K2RuBr6(001) [C2/m], 11.8 Å thick film
functional: DFT (PBEsol)
specific surface energy: 0.1 J m-2

RhCu4Al5(110) [P4/m], 4.6 Å thick film
functional: vdW-DF-C09
remark: doubtful: it includes the strain energy of another functional's geometry
specific surface energy: 2.0 J m-2

V5Ge(010) [Cmmm], 18.4 Å thick film
functional: DFT (PBEsol)
specific surface energy: 3.3 J m-2

Sc5SbSe4(100) [Immm], 11.0 Å thick film
functional: MACE-MPA-0 (machine-learned potential)
specific surface energy: 0.3 J m-2

Cs2CdGeTe4(100) [I-42m], 13.5 Å thick film
functional: DFT (r2SCAN)
specific surface energy: 0.2 J m-2

Rh4Cu(110) [I4/m], 8.4 Å thick film
functional: rev-vdW-DF2
remark: doubtful: it includes the strain energy of another functional's geometry
specific surface energy: 2.8 J m-2

NbNiGe(001) [I4/mmm], 12.9 Å thick film
functional: HSEsol
remark: doubtful: it includes the strain energy of another functional's geometry
specific surface energy: 2.3 J m-2

RhAl6Ge2(10-10) [P-62m], 11.6 Å thick film
functional: MS-B86bl
remark: doubtful: it includes the strain energy of another functional's geometry
specific surface energy: 0.8 J m-2

Nb2Co2In(101) [P4/mbm], 4.2 Å thick film
functional: hybrid DFT (HSE06)
remark: doubtful: it includes the strain energy of another functional's geometry
specific surface energy: 2.2 J m-2

Ir2In3 [P-3m1], (0001) surface, 11.0 Å film
functional: DFT (PBEsol)
specific surface energy: 1.1 J m-2

CaMgS2(001) [Cmcm], 10.9 Å thick film
functional: rev-vdW-DF2
remark: doubtful: it includes the strain energy of another functional's geometry
specific surface energy: 0.5 J m-2

Ta2Rh3 [Fdd2], (010) surface, 13.1 Å film
functional: hybrid DFT (HSE06)
remark: doubtful: it includes the strain energy of another functional's geometry
specific surface energy: 2.9 J m-2